Calculations on FeCoPt3Ni3 in P-4m2 with SevenNet-l3i5 (machine-learned potential) yield an elastic stiffness coefficient c44 of 117.5 GPa.
Calculations on Pt5InPb in P4/mmm with PET-OMat-S (machine-learned potential) yield an elastic stiffness coefficient c44 of 49.73 GPa, an isotropic Poisson ratio (VRH) of 0.357, a polycrystalline longitudinal elastic wave velocity vl of 3.577 km/s, a polycrystalline transverse sound velocity of 1.688 km/s and a ΘD (elastic) of 213.4 K.
Calculations on titanium arsenide in Fm-3m (in the unit cell of ZrAs) with LDA yield an elastic stiffness coefficient c44 of 40.39 GPa.
Calculations on aluminum diboride in P6/mmm with PET-OMAD-S (machine-learned potential) yield an elastic stiffness coefficient c44 of 26.81 GPa and an isotropic Poisson ratio (VRH) of 0.262.
Calculations on SnSi5 in P3m1 (in the unit cell of GeSi5) with PBE yield an elastic stiffness coefficient c44 of 44.88 GPa.
Calculations on AlPbO2 in P6_3/mmc with MACE-MPA-0 (machine-learned potential) yield an elastic stiffness coefficient c44 of 34.62 GPa, an isotropic Poisson ratio (VRH) of 0.264, a polycrystalline longitudinal elastic wave velocity vl of 4.058 km/s, a polycrystalline transverse sound velocity of 2.300 km/s and a ΘD (elastic) of 289.5 K.
Calculations on ScAl5N6 in P3m1 with PET-OMat-S (machine-learned potential) yield an elastic stiffness coefficient c44 of 75.10 GPa, an isotropic Poisson ratio (VRH) of 0.279, a polycrystalline longitudinal elastic wave velocity vl of 9.651 km/s, a polycrystalline transverse sound velocity of 5.347 km/s and a ΘD (elastic) of 791.1 K.
With PET-OMat-S (machine-learned potential), we obtain for CaAl2Si2-type BaCd2As2 an elastic stiffness coefficient c44 of 21.99 GPa.
Calculations on B2NP in P-6m2 with rVV10 (remark: doubtful) yield an elastic stiffness coefficient c44 of 6.86 GPa and an isotropic Poisson ratio (VRH) of 0.308.
Calculations on Sn2CGe in R3m with PET-OMat-S (machine-learned potential) yield an elastic stiffness coefficient c44 of 30.27 GPa.
With PET-OMat-S (machine-learned potential), we obtain for Fe2CoIn in P4/mmm an elastic stiffness coefficient c44 of 77.35 GPa and an isotropic Poisson ratio (VRH) of 0.325.
Calculations on VMo3N4 in P-3m1 with MACE-MPA-0 (machine-learned potential) yield an elastic stiffness coefficient c44 of 182.6 GPa, an isotropic Poisson ratio (VRH) of 0.299, a polycrystalline longitudinal elastic wave velocity vl of 8.832 km/s, a polycrystalline transverse sound velocity of 4.726 km/s and a ΘD (elastic) of 736.2 K.